Computed values

## platinum(IV) sulfide [P2<sub>1</sub>/c]
HSE results
calculated smallest direct gap: 2.545 eV

## BaCu2O2 [I41/amd], +2% uniaxial strain along [001]
SevenNet-l3i5 (machine-learned potential) results
energy relative to the unstrained cell: 1.865 meV/atom
uniaxial stress, positive in tension: 1.744 GPa